Computed values

CuSnO₂ [P4mm] by PBE → density of states within about 0.2 eV of the Fermi level 0.478 states/eV per atom, mean Fermi velocity 3.092 10⁵ m/s
GeSiO₄ [C222₁] by LDA → formation energy -2.47 eV/atom
chalcopyrite zinc tin phosphide, (110) surface, 8.0-Å-thick slab by PBEsol → mean distance to the nearest neighbour 2.376 Å, distance between the film's outermost nuclei 6.455 Å, shortest distance between two atoms 2.310 Å
CoCu3 [C2/c], (001) surface, 3.5 Å film by PBEsol → calculated band gap 0.00 eV
cubic zirconium pyrophosphate [Pa3̄], substitutional N impurity at the O site (N(O)) (next to 2 P), 1-in-28 replacement by PBE → substitution energy 4.56 eV
B20 rhodium germanide, (001) surface, 4.8-Å-thick slab by PBE (remark: doubtful: it includes the strain energy of another functional's geometry) → surface energy 0.97 J/m2
Ge2Sn5Si [R3m] by PET-OMAD-S (machine-learned potential) → formation energy 0.07 eV/atom
WSSe [R3m], freestanding sheet, 2-layer stack by rSCAN (remark: doubtful) → electron affinity 3.39 eV
layered hexagonal aluminum nitride [P6₃/mmc], (112̄0) surface, 16.5-Å-thick slab by PBEsol → ionization potential 4.59 eV [lab value: AlN (P63mc): ionisation energy = 9.5 eV (air-exposed epitaxial film, unchanged after sputter and anneal, synchrotron ARUPS)]
W₂MoReS₈ [Pmm2] by LDA → density of states within about 0.4 eV of the Fermi level 0.229 states/eV per atom
SnSi3O8 [Cmmm], As substituting for O (next to 3 Si), 1 in 32 by PBEsol → net spin moment of the cell 1 μB, largest spin moment on one atom 0.430 μB
MgAl₂ [P3̄m1], (112̄0) surface, 4.4-Å-thick slab by LDA (remark: doubtful) → density of states within about 0.2 eV of the Fermi level 0.514 states/eV per atom